DFT results

monoclinic Ga3BN4 [Cm, no. 8] | r2SCAN | net magnetic moment μ: 0.00 μB/atom
cubic Ho6Mn23 [Fm-3m, no. 225] | r2SCAN (remark: 4f moments left out) | net magnetic moment μ: 1.20 μB/atom [experimental value: saturation moment per atom 1.91 μB]
monoclinic C4H4N8 [P21/c, no. 14] | r2SCAN | heat of formation: 0.33 eV per atom
SrCu6As4 [P-6m2], (11-21) surface | r2SCAN | work function φ: 4.36 eV
monoclinic K2Mn2Si3O9 [Pc, no. 7] | r2SCAN | heat of formation: -2.62 eV per atom
Ho4NiRh3 [Pmmm], (111) surface, no spin | r2SCAN | specific surface energy: 1.40 J/m2
monoclinic Ba2Pd(AsO4)2 [C2/m, no. 12] | r2SCAN+rVV10 | density: 4.88 g/cm^3 | energy above the convex hull of competing phases: 35 meV per atom | atomization energy per atom: 4.95 eV per atom
TiPd2Al3 [P-3m1] | r2SCAN | net magnetic moment μ: 0.00 μB/atom
AgCuZnGeTe4 [I-4] | r2SCAN+rVV10, at 300 K with vibrations | vibrationally corrected r²SCAN volume at room temperature: 28.55 Å^3/atom
orthorhombic SiAsS [Pnna, no. 52] | HSE06 | calculated band gap Eg: 2.97 eV
BaCo5P3 [Cmcm] | r2SCAN+DMFT at 600 K with a fixed double counting | smaller of the magnetic-ion shares of the valence and conduction band edge states in DMFT, taken as 0 when no gap exists or a wide band sets it: 0.00 %
tetragonal SrNi2GeAs [I4mm, no. 107], (103) surface plane, spin-unpolarized | PBEsol | specific surface energy: 0.88 J/m2